## In$_{2}$TaVO$_{8}$ in Amm2, #38
DFT (PBEsol) results
remark: doubtful: it includes the strain energy of another functional's geometry
energy of mixing from InVO4 and InTaO4 in the Cmcm structure: 8.083 meV/atom